Calculated properties

According to r²SCAN+rVV10, Ge7HfSe16 in P-4 has a formation energy of -0.4 eV per atom. At the r²SCAN+rVV10 level, CoLa8Ni3 in Pm shows a magnetic moment of 0.0 μB per atom. According to r2SCAN meta-GGA, Dy2ScSi2 in P4/mbm has a density of 6.41 g/cm³, an energy above competing phases of -14 meV/atom and a states at Fermi level of 0.52 per eV per atom. At the r2SCAN meta-GGA level, the (10-10) face of Be2Co3Si in P-3m1 (non-spin-polarized) shows a surface energy of 3.3 J/m². According to r2SCAN meta-GGA, B2KLaNa2Pd6 in R3m has an elongation of the equilibrium shape of 1, a flatness of the equilibrium shape of 2.12, a share of the equilibrium shape on its main form of face of 44 %, a mean surface energy of the equilibrium shape of 0.64 J/m², a formation energy of a 5 nm particle of -0.306 eV per atom and a sphericity of the equilibrium shape of 0.85. According to r2SCAN meta-GGA, HfN4ScTi2 in P6_3mc has a bulk modulus of 268 GPa. At the the study of adsorption in HSE06 (starting from r²SCAN's structures) level, the (013) surface of ZrRh2 in Pnma shows an adsorption energy of OH by HSE06 of -1.28 eV. At the r2SCAN meta-GGA level, Ce2O6Zr in P2_1/m shows a shear modulus of 71 GPa and a Young's modulus of 187 GPa. At the HSE06 with spin-orbit coupling where it matters, at 300 K level, Mg2O3Zn in Immm shows a density-of-states mass of the electrons in HSE06 of 0.32 mₑ. At the r2SCAN meta-GGA level, the (001) surface of Mn2C in I41/amd shows a work function of 4.4 eV. At the r2SCAN meta-GGA level, CsBa2La4Al3Ti2Ta2O22 in Cmcm shows a formation energy of -3.4 eV per atom. At the r2SCAN meta-GGA level, Hf7N6Pt2 in P-3m1 shows a formation energy of -1.6 eV per atom. According to HSE06 hybrid DFT, bismuth orthoborate in R-3c has a calculated band gap of 3.7 eV. At the r2SCAN meta-GGA level, As16Ca7Mn16Zn in Cm shows a shear modulus of 36 GPa and a Young's modulus of 88 GPa. At the PBE0 level, CeHf2O6 in Pbcn shows a calculated band gap of 4.5 eV. According to r²SCAN+rVV10, As4Ca7Cd4Te5 in R-3m has a formation energy of -1.3 eV per atom. At the r2SCAN meta-GGA level, perovskite GaHoO3 shows a formation energy of -3.0 eV per atom. According to HSE06 hybrid DFT, SrCu7Mn4AlGe3Se16 in P1 has a largest atomic moment of 4.42 μB and a magnetisation of 0.00 T. Measurements on In0.25Ga0.75As (alloy, F-43m) find a band gap of 1.18 eV (film, strained on GaAs, optical measurement). According to HSE06+D3, As4Ga3In in I-42m has a calculated band gap of 1.2 eV. According to r²SCAN+rVV10, CdGe2MgP4 in I-4 has a shear modulus of 37 GPa and a Young's modulus of 94 GPa. According to r2SCAN meta-GGA, Zn4PS2Br in Pmn21 has a density of 4.24 g/cm³, an energy above competing phases of 15 meV/atom and a cohesive energy of 2.82 eV/atom. At the HSE06 hybrid DFT level, Mo18Nb3S47Tc4 in Cm shows a calculated band gap of 0.9 eV. According to r²SCAN+rVV10, CSTm2 in R-3m (remark: 4f moments left out) has a magnetic moment of 0.0 μB per atom. According to r²SCAN+rVV10, Mg17Sb4Te11 in Imm2 has a magnetic moment of 0.0 μB per atom.